{"formula": "KScZr2O6", "sg": "P4/mmm, no. 123", "xc": "DFT-PBE", "theoretical density [g/cm^3]": 4.374, "average nearest-neighbor distance [Å]": 2.198, "lattice constant a [Å]": 4.082, "c-axis length [Å]": 8.258, "⟨d_NN⟩ (Zr site, 6-fold coordination) [Å]": 2.070}
{"formula": "LuScO3", "sg": "R3m, no. 160", "xc": "DFT-PBEsol", "theoretical density [g/cm^3]": 6.958, "average nearest-neighbor distance [Å]": 2.070, "lattice constant a [Å]": 3.475, "c-axis length [Å]": 18.34, "⟨d_NN⟩ (Lu site, 6-fold coordination) [Å]": 2.239}
{"formula": "TaV4Si3", "sg": "I4/mcm, no. 140", "xc": "DFT-r2SCAN", "theoretical density [g/cm^3]": 7.136, "average nearest-neighbor distance [Å]": 2.459, "lattice constant a [Å]": 9.460, "c-axis length [Å]": 4.878, "⟨d_NN⟩ (Ta site, 6-fold coordination) [Å]": 2.558}
{"formula": "CuSn2Zn3O6", "sg": "Pmm2, no. 25", "case": "at 6 gigapascals", "xc": "PBE+D3(BJ)", "theoretical density [g/cm^3]": 6.602, "average nearest-neighbor distance [Å]": 1.976, "⟨d_NN⟩ (Cu site, 4-fold coordination) [Å]": 2.439}
{"formula": "Cs2IBr", "sg": "R-3m", "xc": "DFT-PBE", "theoretical density [g/cm^3]": 3.548, "average nearest-neighbor distance [Å]": 3.771, "lattice constant a [Å]": 5.379, "c-axis length [Å]": 26.49, "⟨d_NN⟩ (I site, 6-fold coordination) [Å]": 3.892}
{"formula": "rock-salt NiC", "xc": "DFT-PBE", "theoretical density [g/cm^3]": 6.976, "average nearest-neighbor distance [Å]": 2.034, "lattice constant a [Å]": 4.068, "⟨d_NN⟩ (Ni site, 6-fold coordination) [Å]": 2.034}
{"formula": "CoP2O6", "sg": "C2/c, no. 15", "xc": "DFT-PBE", "theoretical density [g/cm^3]": 3.389, "average nearest-neighbor distance [Å]": 1.589, "lattice constant a [Å]": 9.891, "length of lattice vector b [Å]": 8.992, "c-axis length [Å]": 5.048, "lattice angle β of the conventional cell [deg]": 108.8}
{"formula": "NaRbNbSe2", "sg": "P3m1, no. 156", "xc": "DFT-PBE", "theoretical density [g/cm^3]": 4.228, "average nearest-neighbor distance [Å]": 2.855, "lattice constant a [Å]": 3.775, "c-axis length [Å]": 11.43, "⟨d_NN⟩ (Rb site, 3-fold coordination) [Å]": 3.278}
{"formula": "AlWN2", "sg": "R-3m, no. 166", "xc": "DFT-PBEsol", "theoretical density [g/cm^3]": 10.93, "average nearest-neighbor distance [Å]": 2.045, "lattice constant a [Å]": 2.827, "c-axis length [Å]": 15.72, "⟨d_NN⟩ (W site, 6-fold coordination) [Å]": 2.202}
{"formula": "ReSn2S3Se3", "sg": "P3m1", "xc": "rev-vdW-DF2", "theoretical density [g/cm^3]": 6.119, "average nearest-neighbor distance [Å]": 2.583, "lattice constant a [Å]": 3.680, "c-axis length [Å]": 17.51, "⟨d_NN⟩ (Re site, 6-fold coordination) [Å]": 2.496}
{"formula": "CeCo2GeSi", "sg": "I4mm", "xc": "DFT-PBE", "theoretical density [g/cm^3]": 7.497, "average nearest-neighbor distance [Å]": 2.462, "lattice constant a [Å]": 4.027, "c-axis length [Å]": 9.799, "⟨d_NN⟩ (Ce site, 22-fold coordination) [Å]": 3.351}
{"formula": "Sn2CO6", "sg": "C2, no. 5", "xc": "DFT-PBE", "theoretical density [g/cm^3]": 4.701, "average nearest-neighbor distance [Å]": 1.647, "lattice constant a [Å]": 8.038, "length of lattice vector b [Å]": 5.112, "lattice angle β of the conventional cell [deg]": 92.64, "⟨d_NN⟩ (Sn site, 4-fold coordination) [Å]": 1.978}